[HSE06] w-AlN, (Ca_Al + Ge_Al) complex, charge +1, spin 1/2, about C1 symmetry, nucleus: Al with 4 N at 1.86 to 1.90 Å, 1.9 Å from the atom with the most spin, the lower in isotropic coupling's size of 2 such (remark: the isotropic part lacks core polarization): ²⁷Al principal hyperfine constant Aii (smallest in magnitude) = -25.8 MHz, intermediate-magnitude principal value of the ²⁷Al hyperfine tensor = -27.8 MHz, largest-magnitude principal value of the ²⁷Al hyperfine tensor = -28.6 MHz